{"formula": "overlayer of OH on the Si-terminated hexagonal MoSi₂(101̄1) surface", "case": "surface cell area 1.07 nm²", "xc": "rev-vdW-DF2", "remark": "not checked against measurements; the surface itself rearranges; at best metastable in rev-vdW-DF2", "integral formation energy per adsorbate at 16.9 nm⁻², H₂O(g)/H₂(g) references [eV]": -0.92}
{"formula": "an adlayer of SiH3 on Si-terminated CoSi2(111)", "case": "1.12 nm² cell", "xc": "optB88-vdW//rev-vdW-DF2", "remark": "not checked against measurements", "integral formation energy per adsorbate at 6.3 nm⁻², SiH₄(g)/H₂(g) references [eV]": -0.55, "integral formation energy per adsorbate at 7.2 nm⁻², SiH₄(g)/H₂(g) references [eV]": -0.44, "integral formation energy per adsorbate at 8.1 nm⁻², SiH₄(g)/H₂(g) references [eV]": -0.32}
{"formula": "SiF adsorbed on Ni/Si-terminated NiSi(111)", "case": "surface cell area 1.16 nm²", "xc": "optB88-vdW//rev-vdW-DF2", "remark": "not checked against measurements; the surface itself rearranges; at best metastable in rev-vdW-DF2", "average formation energy per adsorbate at a coverage of 11.2 nm⁻², relative to gas-phase HF, SiH₄ and H₂ [eV]": -1.36}
{"formula": "CH₃O adsorbed on Si-terminated tetragonal WSi₂(112)", "case": "surface cell area 1.24 nm²", "xc": "optB88-vdW//rev-vdW-DF2", "remark": "not checked against measurements; the surface itself rearranges; at best metastable in rev-vdW-DF2; may be far too high, as forms that rebuild the surface were set aside", "average formation energy per adsorbate at a coverage of 12.9 nm⁻², relative to gas-phase CH₄, H₂O and H₂ [eV]": 0.71}
{"formula": "adlayer of atomic Sc on Sc/Si-terminated ScSi(010) (axes c < a < b)", "case": "surface cell area 1.16 nm²", "xc": "r²SCAN+rVV10//rev-vdW-DF2", "remark": "not checked against measurements", "average formation energy per adsorbate with respect to solid Sc, 0.9 adsorbates/nm² [eV]": 1.45}
{"formula": "adlayer of CHC on the Al termination of RuAl(100)", "case": "surface cell area 1.07 nm²", "xc": "RPBE//rev-vdW-DF2", "remark": "not checked against measurements; at best metastable in rev-vdW-DF2", "integral formation energy per adsorbate at 11.2 nm⁻², CH₄(g)/H₂(g) references [eV]": 4.53}
{"formula": "adlayer of CH on the Al termination of Al₃Ti(110)", "case": "surface cell area 1.4 nm²", "xc": "RPBE//rev-vdW-DF2", "remark": "not checked against measurements; the surface itself rearranges; at best metastable in rev-vdW-DF2; may be far too high, as forms that rebuild the surface were set aside", "integral formation energy per adsorbate at 9.3 nm⁻², CH₄(g)/H₂(g) references [eV]": 1.99}
{"formula": "an adlayer of OH on Ni-terminated δ-Ni2Si(100) (axes b < a < c)", "case": "1.05 nm² cell", "xc": "r²SCAN+rVV10//rev-vdW-DF2", "remark": "not checked against measurements; the surface itself rearranges", "integral formation energy per adsorbate at 7.6 nm⁻², H₂O(g)/H₂(g) references [eV]": -0.61, "integral formation energy per adsorbate at 9.6 nm⁻², H₂O(g)/H₂(g) references [eV]": -0.57, "integral formation energy per adsorbate at 11.5 nm⁻², H₂O(g)/H₂(g) references [eV]": -0.50, "integral formation energy per adsorbate at 13.4 nm⁻², H₂O(g)/H₂(g) references [eV]": -0.31}